mercury hafnium chloride (Hg4HfCl6) (C2/m); r2SCAN meta-GGA; calculated smallest direct band-gap energy E_g,dir: 1.76 eV
olivine-type NaYGeO4; HSE06 hybrid DFT; calculated smallest direct band-gap energy E_g,dir: 5.70 eV
rubidium copper sulfide (RbCuS) (Pnma); r2SCAN+rVV10; calculated smallest direct band-gap energy E_g,dir: 1.88 eV
CsF3 (cesium trifluoride) (Cmcm); HSE06 hybrid DFT; calculated smallest direct band-gap energy E_g,dir: 4.21 eV
calcium dysprosium rhenium hydride (CaDyReH6) (F-43m); HSE06 hybrid DFT (remark: 4f levels left out); calculated smallest direct band-gap energy E_g,dir: 3.09 eV
Cs4NaBi2 (R-3m); HSE06 hybrid DFT; calculated smallest direct band-gap energy E_g,dir: 0.29 eV
lithium strontium tantalum oxide (Li5Sr4Ta7O24) (R3); HSE06 hybrid DFT; calculated smallest direct band-gap energy E_g,dir: 4.87 eV
K2CuTaO4 (P4/mmm); HSE06 hybrid DFT; calculated smallest direct band-gap energy E_g,dir: 3.36 eV; bandgap calculated with spin–orbit coupling (SOC): 3.12 eV